Task: estimate the r2SCAN+rVV10 result for the reaction O-GaEt2* + NH3 → O-GaEt(NH2)* + C2H6 (co-reactant's ligand exchange; following O-H* + GaEt3 → O-GaEt2* + C2H6; the grafted Ga is bonded to one O and one OH of the surface) on α-cristobalite SiO2(101) with 4.9 single silanols per nm² (1.63 nm² cell).
Answer: length of the newly formed Ga-N bond in the product 1.82 Å and length of the newly formed H-O bond in the product 0.99 Å